DFT results

V_S near the a-HfO2/1L-MoS2 interface (1.5 Å into the monolayer MoS2 from interface 1, at a site bonded to 3 Mo) was studied in HSE06+D3(BJ) (remark: one site in one model; a nearby site is lower; a lower state of another sort isn't counted; a broken-symmetry spin state; this method missed its lab check), where its effective correlation energy U (negative for negative-U behavior), charge state 0 equals 1.24 eV and its effective correlation energy U (negative for negative-U behavior), charge state -1 equals 0.55 eV. Within ωB97X-D3(BJ), the reactant complex of the gas-phase ligand exchange Al(CH3)F2 + Al(CH3)3 → Al(CH3)2F + Al(CH3)2F (singlet) is found to have a separation of the aluminum and fluorine atoms between which the reaction forms a bond of 3.52 Å and a MBO(Al–F) for the bond formed during the reaction of 0.00.